First-principles data

Calculations on neutral antisite chromium on the lanthanum sublattice in LaCrF$_{6}$ (Fm$\bar{3}$m) (32-atom cell) with HSE03 yield a theoretical widest gap near the Fermi level of 3.415 eV, a theoretical gap between filled and empty levels of 3.415 eV, a net spin moment of the cell of 15 μB and a largest spin moment on one atom of 2.716 μB. With AM05, we obtain for Te substituting for Si in BaSi2 (P4332) (1 in 16) a substitution energy of 0.03 eV. With r²SCAN, we obtain for the (101) face of Hf$_{2}$MnB$_{2}$ (P4/mbm) (8.7 Å film) a net moment of 0.34 μB per atom. With r²SCAN, we obtain for ZrTi$_{2}$Re$_{8}$Al (P3m1) a density of states within about 0.4 eV of the Fermi level of 0.740 states/eV per atom and an energy of mixing from Ti3Re8Al and Zr3Re8Al in the P3m1 structure of -2.857 meV/atom. Calculations on the (110) surface of RhPdGa (I4mm) (12.3 Å film) with PBEsol+DMFT yield a theoretical band gap of 0.00 eV. With HSE06, we obtain for a neutral zirconium vacancy in ZrIn$_{2}$Ga (I4/mmm) (36-atom cell, from the pure elements) (remark: doubtful: it includes the strain energy of another functional's geometry) a defect formation energy of 2.87 eV. Calculations on the (100) face of FrTl$_{2}$Cl$_{3}$ (I4/mmm) (9.4 Å film) with HSE06 yield a theoretical band gap of 4.34 eV. Calculations on a neutral interstitial lithium atom in BaZrP$_{2}$ (R$\bar{3}$m) (28-atom cell) with r²SCAN (remark: doubtful: the average over energy may be far from the value at the Fermi level itself, and can even change the other way) yield a density of states within about 0.4 eV of the Fermi level of 0.165 states/eV per atom. Calculations on a neutral interstitial hydrogen atom in BaOsBiO$_{6}$ (P312) (27-atom cell) with PBEsol yield a density of states within about 0.4 eV of the Fermi level of 0.407 states/eV per atom, a spin polarisation near the Fermi level of 23.23 %, a net spin moment of the cell of 1.858 μB and a largest spin moment on one atom of 0.307 μB. Calculations on a gallium atom occupying a silicon lattice site (site 2 of 2) in MgBeSi$_{2}$As$_{4}$ (I$\bar{4}$) (1 in 10) with r²SCAN yield a theoretical widest gap near the Fermi level of 1.502 eV and a theoretical gap between filled and empty levels of 0.000 eV. With r²SCAN, we obtain for Ba$_{4}$Zn$_{3}$Ge (Pmm2) a lattice constant a of 4.592 Å, a lattice constant b of 5.224 Å and a lattice constant c of 11.41 Å. Calculations on CsSnBi (P6$_{3}$mc) with vdW-DF3-opt1 (remark: doubtful: it includes the strain energy of another functional's geometry) yield an energy of formation of -0.35 eV per atom. With PBEsol, we obtain for a neutral native magnesium interstitial in Mg$_{2}$HgZnTe$_{4}$ (Pm) (32-atom cell, from the pure elements) a defect formation energy of -0.44 eV. Calculations on a tantalum atom occupying a zirconium lattice site in HfZr$_{2}$TiSi$_{8}$ (Amm2) (1 in 8) with TM yield a density of states within about 0.4 eV of the Fermi level of 0.308 states/eV per atom. With PBEsol, we obtain for LaZnPO (P4/nmm) a volume of 17.5 Å³ per atom. With PBEsol+DMFT, we obtain for the (100) face of TiCoGeSi (Pmn2$_{1}$) (5.7 Å film) a largest lasting moment of a d shell in the paramagnet of 0.274 μB, a largest instantaneous moment of a d shell of 1.653 μB and a mass enhancement of the quasiparticles of 1.334.